DFT results

Calculations on ZrNi4Cd (F-43m) with r²SCAN yield a lightness (L*) of 78, an a* (CIELAB colour) of 8, a b* of 2 and a chroma in the CIE L*a*b* colour space of 8. With r²SCAN, we obtain for Ti2Ni2In (P4/mbm) a lightness (L*) of 80, an a* (CIELAB colour) of 1, a b* of 1 and a chroma in the CIE L*a*b* colour space of 1. Calculations on DyCuAs2 (P4/nmm) with r²SCAN yield a lightness (L*) of 72, an a* (CIELAB colour) of 5, a b* of 5 and a chroma in the CIE L*a*b* colour space of 7. With r2SCAN+rVV10, we obtain for LaZnSb (P3m1) a lightness (L*) of 72, an a* (CIELAB colour) of 2, a b* of 3 and a chroma in the CIE L*a*b* colour space of 3.